Simulation summary

Task: estimate the r²SCAN result for YRuGeSi (P21/m).
Answer: germanium 4p occupation number per atom 2.9, occupied Ge 4p band center relative to the Fermi level -3.33 eV, silicon 3p occupation number per atom 2.7 and occupied Si 3p band center relative to the Fermi level -4.26 eV

Q: What does r2SCAN+rVV10 give for C₂H₁₀O₃S (P2₁/c)?
A: The sulfur 3p occupation number per atom is 2.7 and the centre of gravity of the occupied S 3p states with respect to the top of the valence band is -4.14 eV.

Q: What does r²SCAN give for Ca₂CuSn₃ (Pmm2)?
A: The copper 3d occupation number per atom is 9.8, the occupied Cu 3d band center relative to the Fermi level is -3.29 eV, the tin 5s occupation number per atom is 1.5, the occupied Sn 5s band center relative to the Fermi level is -7.81 eV, the tin 5p occupation number per atom is 3.4 and the occupied Sn 5p band center relative to the Fermi level is -2.64 eV.

Q: What does r²SCAN give for ThPd2Ge2 (I4/mmm)?
A: The germanium 4s occupation number per atom is 1.3, the occupied Ge 4s band center relative to the Fermi level is -9.23 eV, the germanium 4p occupation number per atom is 2.8 and the occupied Ge 4p band center relative to the Fermi level is -3.44 eV.

Task: estimate the r²SCAN result for V₄Mo₃Mn (P4/mmm).
Answer: vanadium 3d occupation number per atom 3.9, occupied V 3d band center relative to the Fermi level -1.67 eV, molybdenum 4d occupation number per atom 5.4, occupied Mo 4d band center relative to the Fermi level -2.19 eV, manganese 3d occupation number per atom 5.8 and occupied Mn 3d band center relative to the Fermi level -2.34 eV

Task: estimate the r2SCAN+rVV10 result for C₁₂H₈Cl₆O₂ (P-1).
Answer: chlorine 3p occupation number per atom 5.0 and centre of gravity of the occupied Cl 3p states with respect to the top of the valence band -3.02 eV

Task: estimate the r²SCAN result for Y₂FeNi₃Ge₄ (P-4m2).
Answer: germanium 4s occupation number per atom 1.4, occupied Ge 4s band center relative to the Fermi level -9.22 eV, germanium 4p occupation number per atom 3.1 and occupied Ge 4p band center relative to the Fermi level -3.51 eV

Task: estimate the r2SCAN+rVV10 result for Ba3AlSe4Cl (Pnma).
Answer: barium 5p occupation number per atom 6.0, centre of gravity of the occupied Ba 5p states with respect to the top of the valence band -12.39 eV, aluminum 3p occupation number per atom 1.9, selenium 4p occupation number per atom 5.2, centre of gravity of the occupied Se 4p states with respect to the top of the valence band -1.43 eV and chlorine 3p occupation number per atom 5.8

Q: What does r²SCAN give for La₃AgSiS₇ (P6₃)?
A: The sulfur 3p occupation number per atom is 4.7 and the centre of gravity of the occupied S 3p states with respect to the top of the valence band is -2.11 eV.

Task: estimate the r²SCAN result for BaY₂Mo₄O₁₆ (C2/c).
Answer: barium 5p occupation number per atom 5.9, centre of gravity of the occupied Ba 5p states with respect to the top of the valence band -9.78 eV, yttrium 4d occupation number per atom 1.1, centre of gravity of the occupied Y 4d states with respect to the top of the valence band -3.06 eV, molybdenum 4d occupation number per atom 3.4 and centre of gravity of the occupied Mo 4d states with respect to the top of the valence band -3.83 eV

Task: estimate the r²SCAN result for La₄Ag₂Au₃ (C2/m).
Answer: gold 5d occupation number per atom 9.5 and occupied Au 5d band center relative to the Fermi level -4.94 eV

Task: estimate the r2SCAN+rVV10 result for Rb₃CaCe₂Se₆ (C2/m).
Answer: rubidium 4p occupation number per atom 6.0, occupied Rb 4p band center relative to the Fermi level -11.03 eV, cerium 5d occupation number per atom 2.0, cerium 4f occupation number per atom 1.1, occupied Ce 4f band center relative to the Fermi level -0.70 eV and selenium 4p occupation number per atom 4.9